PBEsol with spin-orbit coupling in second variation gives MnFe2TcO6 (space group R3) a μ_orb of the most magnetic atom (PBEsol) of 0.00 Bohr magnetons.